Simulation summary

the post-reaction complex for the gas-phase ligand metathesis TaF₅ + SiH₂I₂ → TaF₄I + SiH₂FI (spin singlet) was studied in ωB97X-D3(BJ), where its ΔS(298 K, 1 bar) relative to separated reactants equals -155.6 J/(mol K) and its sum of Hirshfeld charges on the atoms of the first reactant equals -0.11 e. Within ωB97X-D3(BJ), the reactant-side complex (HfCl₄ + Si(OCH₃)(OSiH₃)₃ → Hf(CH₃O)Cl₃ + SiCl(OSiH₃)₃, gas phase) (singlet; second reactant: a molecular model of a methoxy group; surface modeled: silica) is found to have a ΔS(298 K, 1 bar) relative to separated reactants of -218.3 J/(mol K), a d(Hf–O) of the additional bond between the reactants of 2.33 Å, a MBO(Hf–O) for the additional bond between reactants 1 and 2 of 0.28 and a sum of Hirshfeld charges on the atoms of the first reactant of -0.28 e. the pre-reaction complex of the gas-phase oxidative addition IrCl(CO)₂ + H₂O → IrH(OH)Cl(CO)₂ (spin singlet) was studied in ωB97X-D3(BJ), where its ΔS(298 K, 1 bar) relative to separated reactants equals -150.5 J/(mol K) and its sum of Hirshfeld charges on the atoms of the first reactant equals -0.21 e. Within ωB97X-D3(BJ), a reaction intermediate of MoCl₄ + N₂H₄ → Mo(NH₂)₂Cl₄ (oxidative addition, gas phase) (total spin 1, having the pre-existing bonds as well as the new ones) is found to have a ΔS(298 K, 1 bar) relative to separated reactants of -174.3 J/(mol K), a sum of Hirshfeld charges on the atoms of the first reactant of -0.49 e and a total spin population on the atoms of the first reactant of 1.97. Within ωB97X-D3(BJ), the exit-channel complex of the gas-phase MoO₂F₂ + H → MoO₂F + HF abstraction (calculated as a doublet) is found to have a ΔS(298 K, 1 bar) relative to separated reactants of -80.9 J/(mol K), a d(F–H) of the additional bond between the reactants of 1.55 Å, a MBO(F–H) for the additional bond between reactants 1 and 2 of 0.14, a sum of Hirshfeld charges on the atoms of the first reactant of -0.20 e and a total spin population on the atoms of the first reactant of 0.99. Within ωB97X-D3(BJ), the reactant complex of the gas-phase protolysis TaF5 + CH3CH(CH3)OH → Ta(CH3CH(CH3)O)F4 + HF (singlet) is found to have a ΔS(298 K, 1 bar) relative to separated reactants of -159.6 J/(mol K) and a sum of Hirshfeld charges on the atoms of the first reactant of -0.30 e. Within ωB97X-D3(BJ), the pre-reaction complex of the gas-phase oxidative addition PtCl₂(CO) + HCl → PtHCl₃(CO) (spin singlet) is found to have a ΔS(298 K, 1 bar) relative to separated reactants of -137.0 J/(mol K) and a sum of Hirshfeld charges on the atoms of the first reactant of -0.22 e. Within ωB97X-D3(BJ), the exit-channel complex of the gas-phase HfF₄ + H → HfF₃ + HF abstraction (calculated as a doublet) is found to have a ΔS(298 K, 1 bar) relative to separated reactants of -60.2 J/(mol K), a sum of Hirshfeld charges on the atoms of the first reactant of -0.21 e and a total spin population on the atoms of the first reactant of 1.00. the pre-reaction complex of the gas-phase oxidative addition Pt(CH₃)₂(CO) + Si₂H₆ → Pt(SiH₃)₂(CH₃)₂(CO) (spin singlet) was studied in ωB97X-D3(BJ), where its ΔS(298 K, 1 bar) relative to separated reactants equals -168.1 J/(mol K), its d(Pt–H) of the additional bond between the reactants equals 1.70 Å, its MBO(Pt–H) for the additional bond between reactants 1 and 2 equals 0.40 and its sum of Hirshfeld charges on the atoms of the first reactant equals 0.03 e. the product complex of the gas-phase ligand exchange Cu(acac)2 + AlH3 → CuH(acac) + AlH2(acac) (doublet; acac: acetylacetonate) was studied in ωB97X-D3(BJ), where its ΔS(298 K, 1 bar) relative to separated reactants equals -139.6 J/(mol K), its d(Cu–Al) of the additional bond between the reactants equals 2.77 Å, its MBO(Cu–Al) for the additional bond between reactants 1 and 2 equals 0.25, its d(Cu–H) of the additional bond between the reactants equals 1.67 Å, its MBO(Cu–H) for the additional bond between reactants 1 and 2 equals 0.43 and its d(O–Al) of the additional bond between the reactants equals 1.93 Å. Within ωB97X-D3(BJ), the pre-reaction complex of the gas-phase oxidative addition Mo(CO)₅ + Si₂H₆ → Mo(SiH₃)₂(CO)₅ (spin singlet) is found to have a ΔS(298 K, 1 bar) relative to separated reactants of -151.3 J/(mol K), a d(Mo–H) of the additional bond between the reactants of 1.84 Å, a MBO(Mo–H) for the additional bond between reactants 1 and 2 of 0.34 and a sum of Hirshfeld charges on the atoms of the first reactant of 0.02 e. the pre-reactive complex for gas-phase ligand exchange between WCl₅ and SiH₂I₂ to form WCl₄I and SiH₂ClI (calculated as a doublet) was studied in ωB97X-D3(BJ), where its ΔS(298 K, 1 bar) relative to separated reactants equals -165.2 J/(mol K), its sum of Hirshfeld charges on the atoms of the first reactant equals -0.21 e and its total spin population on the atoms of the first reactant equals 0.99. the reactant complex of the gas-phase oxidative addition Rh(acac)(CO) + NH3 → RhH(acac)(NH2)(CO) (singlet; acac: acetylacetonate) was studied in ωB97X-D3(BJ), where its ΔS(298 K, 1 bar) relative to separated reactants equals -151.3 J/(mol K) and its sum of Hirshfeld charges on the atoms of the first reactant equals -0.23 e. the post-reaction complex for the gas-phase ligand metathesis AlCl₃ + AlH₃ → AlHCl₂ + AlH₂Cl (spin singlet) was studied in ωB97X-D3(BJ), where its ΔS(298 K, 1 bar) relative to separated reactants equals -140.7 J/(mol K), its d(Cl–Al) of the additional bond between the reactants equals 2.30 Å, its MBO(Cl–Al) for the additional bond between reactants 1 and 2 equals 0.64 and its sum of Hirshfeld charges on the atoms of the first reactant equals 0.07 e. the reactant complex of the gas-phase reaction CH3CH2SH + Si(O)(OSiH3)3 → CH3CHSH + Si(OH)(OSiH3)3 (doublet; second reactant: a molecular model of a non-bridging oxygen, which is an Si-O radical; surface modeled: silica) was studied in ωB97X-D3(BJ), where its ΔS(298 K, 1 bar) relative to separated reactants equals -204.2 J/(mol K), its d(S–O) of the additional bond between the reactants equals 2.23 Å, its MBO(S–O) for the additional bond between reactants 1 and 2 equals 0.43, its sum of Hirshfeld charges on the atoms of the first reactant equals 0.40 e and its total spin population on the atoms of the first reactant equals 0.50. Within ωB97X-D3(BJ), the complex of TiBr₃ with SiBrCl₃ produced in the gas-phase abstraction reaction between TiBr₄ and SiCl₃ (calculated as a doublet) is found to have a ΔS(298 K, 1 bar) relative to separated reactants of -150.4 J/(mol K), a sum of Hirshfeld charges on the atoms of the first reactant of -0.22 e and a total spin population on the atoms of the first reactant of 0.99. the reactant complex of the gas-phase oxidative addition Ir(MeCp) + SiH2Cl2 → IrH(SiHCl2)(MeCp) (triplet) was studied in ωB97X-D3(BJ), where its ΔS(298 K, 1 bar) relative to separated reactants equals -162.4 J/(mol K), its d(Ir–Cl) of the additional bond between the reactants equals 2.39 Å, its MBO(Ir–Cl) for the additional bond between reactants 1 and 2 equals 0.47, its sum of Hirshfeld charges on the atoms of the first reactant equals 0.08 e and its total spin population on the atoms of the first reactant equals 1.53. Within ωB97X-D3(BJ), the pre-reaction complex of the gas-phase protolysis TiBr₄ + (CH₃)₃CNH₂ → Ti((CH₃)₃CNH)Br₃ + HBr (spin singlet) is found to have a ΔS(298 K, 1 bar) relative to separated reactants of -163.6 J/(mol K) and a sum of Hirshfeld charges on the atoms of the first reactant of -0.21 e. the pre-reactive complex for the protonolysis reaction RhCl(PF₃)₂ + HI → RhI(PF₃)₂ + HCl in the gas phase (spin singlet) was studied in ωB97X-D3(BJ), where its ΔS(298 K, 1 bar) relative to separated reactants equals -145.9 J/(mol K) and its sum of Hirshfeld charges on the atoms of the first reactant equals -0.24 e. the reactant complex of the gas-phase oxidative addition Ru(tmm)(CO)2 + CH3CH2I → Ru(C2H5)(tmm)I(CO)2 (singlet; tmm: trimethylenemethane) was studied in ωB97X-D3(BJ), where its ΔS(298 K, 1 bar) relative to separated reactants equals -173.3 J/(mol K) and its sum of Hirshfeld charges on the atoms of the first reactant equals -0.21 e. Within ωB97X-D3(BJ), the post-reaction complex for the gas-phase ligand metathesis VOCl₃ + AlH₃ → VH(O)Cl₂ + AlH₂Cl (spin singlet) is found to have a ΔS(298 K, 1 bar) relative to separated reactants of -139.6 J/(mol K), a d(V–Al) of the additional bond between the reactants of 2.64 Å, a MBO(V–Al) for the additional bond between reactants 1 and 2 of 0.29, a d(V–H) of the additional bond between the reactants of 1.66 Å, a MBO(V–H) for the additional bond between reactants 1 and 2 of 0.64 and a d(O–Al) of the additional bond between the reactants of 1.82 Å. Within ωB97X-D3(BJ), the reactant complex of the gas-phase protolysis Ru(C2H5)Cp(CO)2 + HCOOH → Ru(C2H5)(HCOO)(CO)2 + CpH (spin singlet) is found to have a ΔS(298 K, 1 bar) relative to separated reactants of -152.6 J/(mol K) and a sum of Hirshfeld charges on the atoms of the first reactant of 0.05 e. Within ωB97X-D3(BJ), the reactant complex of the gas-phase reaction MoOF4 + SiH(NH2)3 → MoH(O)F3 + SiF(NH2)3 (singlet; second reactant: a molecular model of a hydride on nitride; surface modeled: silicon nitride) is found to have a ΔS(298 K, 1 bar) relative to separated reactants of -167.1 J/(mol K), a d(Mo–N) of the additional bond between the reactants of 2.40 Å, a MBO(Mo–N) for the additional bond between reactants 1 and 2 of 0.41 and a sum of Hirshfeld charges on the atoms of the first reactant of -0.16 e. the reactant complex of the gas-phase reaction Ru(cymene) + Si(OH)(NH2)3 → RuH(OSi(NH2)3)(cymene) (triplet; second reactant: a molecular model of a silanol on nitride; surface modeled: silicon nitride; cymene: p-cymene) was studied in ωB97X-D3(BJ) (ωB97X-V for some structures), where its ΔS(298 K, 1 bar) relative to separated reactants equals -194.2 J/(mol K).